First-principles data

trigonal LiIn2H6 (P321, trigonal) / DFT (PBEsol) / density 3.881 g/cm³ / mean NN distance 1.912 Å / cell parameter a 4.930 Å / lattice parameter c 4.932 Å / average nearest-neighbor distance at the 6-coordinate In site 2.004 Å